crystal  symmetry  theory  formation energy [eV/atom]
Cd11F2O18Si4  P4mm, #99  HSE06 hybrid DFT  -1.83